DFT results

crystal	system	functional	remark	isotropic ¹³⁷Ba hyperfine coupling a [MHz]	anisotropic ¹³⁷Ba hyperfine parameter b (A∥ = a + 2b) [MHz]
m-HfO2	Cu–Ba complex (Cu_i–Ba_Hf), charge 0, spin 1/2, about C1 symmetry, nucleus: Ba with 7 O at 2.35 to 2.62 Å, part of the defect, 3.13 Å from the atom with the most spin	r²SCAN on HSE06 geometries	the isotropic part lacks core polarization	-4.00	0.44